[DFT-r2SCAN] AgAsSe2 (P4mm, #99): Re ε_r at 633 nm wavelength = -9.4, Im(ε) at 633 nm = 12
[DFT-r2SCAN] C3N3OTi8 (R-3m, #166): Re ε_r at 633 nm wavelength = -3.5, Im(ε) at 633 nm = 12